Calculated properties

O-vacancy defect in low-density a-InGaZnO$_4$ (4.75 g cm⁻³), S7 (168-atom structural model) by HSE06 + transition-state theory with r²SCAN prefactors (remark: a learned potential made the glass; not checked against measurements) -> log10 of the defect's diffusivity in cm²/s (at 100 °C, Fermi level at the conduction band minimum, with trapping at charge 0) -31.6, log10 of the defect's diffusivity in cm²/s (at 200 °C, Fermi level at the conduction band minimum, with trapping at charge 0) -25.5, log10 of the defect's diffusivity in cm²/s (at 300 °C, Fermi level at the conduction band minimum, with trapping at charge 0) -21.5, log10 of the defect's diffusivity in cm²/s (at 400 °C, Fermi level at the conduction band minimum, with trapping at charge 0) -18.7
interstitial H in amorphous In-Ga-Zn oxide (In:Ga:Zn = 3:1:2), 168-atom sample no. 1 by r²SCAN + transition-state theory (remark: a learned potential made the glass; the activation energy is too high, to judge by measurements) -> log10 of the defect's diffusivity in cm²/s (charge +1, at 100 °C) -15.4, log10 of the defect's diffusivity in cm²/s (charge +1, at 200 °C) -12.7, log10 of the defect's diffusivity in cm²/s (charge +1, at 300 °C) -10.9, log10 of the defect's diffusivity in cm²/s (charge +1, at 400 °C) -9.7
H_i in a-In-Ga-Zn-O (In:Ga:Zn = 1:4:1), S4 (174-atom structural model) by HSE06 + transition-state theory with r²SCAN prefactors (remark: a learned potential made the glass; the activation energy is too high, to judge by measurements) -> log10 of the defect's diffusivity in cm²/s (at 100 °C, Fermi level at the conduction band minimum, with trapping at charge -1) -22.8, log10 of the defect's diffusivity in cm²/s (at 200 °C, Fermi level at the conduction band minimum, with trapping at charge -1) -18.3, log10 of the defect's diffusivity in cm²/s (at 300 °C, Fermi level at the conduction band minimum, with trapping at charge -1) -15.4, log10 of the defect's diffusivity in cm²/s (at 400 °C, Fermi level at the conduction band minimum, with trapping at charge -1) -13.4
H_i in a-In-Ga-Zn-O (In:Ga:Zn = 2:2:1), S3 (168-atom structural model) by HSE06 + transition-state theory with r²SCAN prefactors (remark: a learned potential made the glass; the activation energy is too high, to judge by measurements) -> log10 of the defect's diffusivity in cm²/s (at 300 °C, Fermi level at the conduction band minimum, with trapping at charge -1) -12.6, log10 of the defect's diffusivity in cm²/s (at 400 °C, Fermi level at the conduction band minimum, with trapping at charge -1) -11.0
oxygen vacancy in amorphous In–Zn–O (In:Zn = 1:2), mean over samples by r²SCAN + transition-state theory (remark: a learned potential made the glass; not checked against measurements) -> log10 of the defect's diffusivity in cm²/s (at 100 °C, Fermi level at the conduction band minimum, with trapping at charge 0) -17.3, log10 of the defect's diffusivity in cm²/s (at 200 °C, Fermi level at the conduction band minimum, with trapping at charge 0) -13.9, log10 of the defect's diffusivity in cm²/s (at 300 °C, Fermi level at the conduction band minimum, with trapping at charge 0) -11.8, log10 of the defect's diffusivity in cm²/s (at 400 °C, Fermi level at the conduction band minimum, with trapping at charge 0) -10.3
interstitial H in amorphous In-Ga-Zn oxide (In:Ga:Zn = 3:2:1), 174-atom sample no. 1 by DD-PBE0 + transition-state theory with r²SCAN prefactors (remark: a learned potential made the glass; the activation energy is too high, to judge by measurements) -> log10 of the defect's diffusivity in cm²/s (charge +1, at 100 °C) -18.2, log10 of the defect's diffusivity in cm²/s (charge +1, at 200 °C) -14.7, log10 of the defect's diffusivity in cm²/s (charge +1, at 300 °C) -12.4, log10 of the defect's diffusivity in cm²/s (charge +1, at 400 °C) -10.8
oxygen vacancy in amorphous In–Ga–Zn–O (In:Ga:Zn = 2:3:1), S5 (174-atom structural model) by r²SCAN + transition-state theory (remark: a learned potential made the glass; not checked against measurements) -> log10 of the defect's diffusivity in cm²/s (at 100 °C, Fermi level at the conduction band minimum, with trapping at charge 0) -19.9, log10 of the defect's diffusivity in cm²/s (at 200 °C, Fermi level at the conduction band minimum, with trapping at charge 0) -16.1, log10 of the defect's diffusivity in cm²/s (at 300 °C, Fermi level at the conduction band minimum, with trapping at charge 0) -13.6, log10 of the defect's diffusivity in cm²/s (at 400 °C, Fermi level at the conduction band minimum, with trapping at charge 0) -11.9
oxygen vacancy in amorphous In–Ga–Zn–O (In:Ga:Zn = 1:3:2), S4 (168-atom structural model) by HISS + transition-state theory with r²SCAN prefactors (remark: a learned potential made the glass; not checked against measurements; corrected for the glass's own relaxation) -> log10 of the defect's diffusivity in cm²/s (at 100 °C, Fermi level at the conduction band minimum, with trapping at charge 0) -37.9, log10 of the defect's diffusivity in cm²/s (at 200 °C, Fermi level at the conduction band minimum, with trapping at charge 0) -30.0, log10 of the defect's diffusivity in cm²/s (at 300 °C, Fermi level at the conduction band minimum, with trapping at charge 0) -24.8, log10 of the defect's diffusivity in cm²/s (at 400 °C, Fermi level at the conduction band minimum, with trapping at charge 0) -21.1
oxygen vacancy in amorphous In–Ga–Zn–O (In:Ga:Zn = 4:2:3), S3 (168-atom structural model) by HSE06 + transition-state theory with r²SCAN prefactors (remark: a learned potential made the glass; not checked against measurements; corrected for the glass's own relaxation) -> log10 of the defect's diffusivity in cm²/s (at 100 °C, Fermi level at the conduction band minimum, with trapping at charge 0) -22.8, log10 of the defect's diffusivity in cm²/s (at 200 °C, Fermi level at the conduction band minimum, with trapping at charge 0) -18.2, log10 of the defect's diffusivity in cm²/s (at 300 °C, Fermi level at the conduction band minimum, with trapping at charge 0) -15.1, log10 of the defect's diffusivity in cm²/s (at 400 °C, Fermi level at the conduction band minimum, with trapping at charge 0) -12.8
oxygen vacancy in amorphous In–Ga–Zn–O (In:Ga:Zn = 1:1:2), S5 (162-atom structural model) by HSE06 (relaxed in HSE06) + transition-state theory with r²SCAN prefactors (remark: a learned potential made the glass; not checked against measurements) -> log10 of the defect's diffusivity in cm²/s (charge +2, at 100 °C) -18.4, log10 of the defect's diffusivity in cm²/s (charge +2, at 200 °C) -14.9, log10 of the defect's diffusivity in cm²/s (charge +2, at 300 °C) -12.6, log10 of the defect's diffusivity in cm²/s (charge +2, at 400 °C) -11.0
oxygen vacancy in amorphous Ga–Zn–O (Ga:Zn = 1:2), S3 (156-atom structural model) by HSE06 (relaxed in HSE06) + transition-state theory with r²SCAN prefactors (remark: a learned potential made the glass; not checked against measurements; corrected for the glass's own relaxation) -> log10 of the defect's diffusivity in cm²/s (at 100 °C, Fermi level at the conduction band minimum, with trapping at charge 0) -26.5, log10 of the defect's diffusivity in cm²/s (at 200 °C, Fermi level at the conduction band minimum, with trapping at charge 0) -20.9, log10 of the defect's diffusivity in cm²/s (at 300 °C, Fermi level at the conduction band minimum, with trapping at charge 0) -17.2, log10 of the defect's diffusivity in cm²/s (at 400 °C, Fermi level at the conduction band minimum, with trapping at charge 0) -14.6
H_i in a-In-Ga-Zn-O (In:Ga:Zn = 1:3:6), S3 (154-atom structural model) by HISS + transition-state theory with r²SCAN prefactors (remark: a learned potential made the glass; the activation energy is too high, to judge by measurements) -> log10 of the defect's diffusivity in cm²/s (charge +1, at 100 °C) -19.7, log10 of the defect's diffusivity in cm²/s (charge +1, at 200 °C) -15.8, log10 of the defect's diffusivity in cm²/s (charge +1, at 300 °C) -13.4, log10 of the defect's diffusivity in cm²/s (charge +1, at 400 °C) -11.6